Computed values

We ran DFT (r2SCAN) on La2W3O12 (lanthanum(III) tungstate) (C2/c, No. 15) and found that its rigidity modulus is 30 GPa and its modulus of elasticity in tension is 78 GPa.